Mn-substituted SiGe (F-43m, 3.12% Mn occupancy on the Ge site, 7.3×10²⁰ cm⁻³) (ordered alloy host, periodically repeated neutral impurities of -43m point symmetry, r2SCAN lattice of the dopant-free host) was studied in DFT (r2SCAN) (remark: not checked against measurements), where its mean nearest-neighbour distance of manganese equals 2.412 Å, its Mn offset from the regular lattice position equals 0.00 Å, its magnetic moment per impurity atom equals 3 μB and its mean NN distance d_NN of the replaced atom (undoped host) equals 2.402 Å.

Within DFT (r2SCAN), Mn-substituted InAs (F-43m, 3.12% Mn occupancy on the In site, 5.6×10²⁰ cm⁻³) (neutral dopants periodically arranged on sites of -43m symmetry, undoped lattice constants from r2SCAN+rVV10) (remark: not checked against measurements) is found to have a mean nearest-neighbour distance of manganese of 2.515 Å, a Mn offset from the regular lattice position of 0.00 Å, a magnetic moment per impurity atom of 4.09 μB and a mean NN distance d_NN of the replaced atom (undoped host) of 2.634 Å.